Simulation summary

r²SCAN run on Ir atom dissolved interstitially in amorphous Zn2SiO4, charge state +2, ground-state site in each structural model, averaged over models (remark: this method missed its lab check; a learned potential made the glass) finished: d_min(Ir–X), X = any neighbouring atom = 1.94 angstrom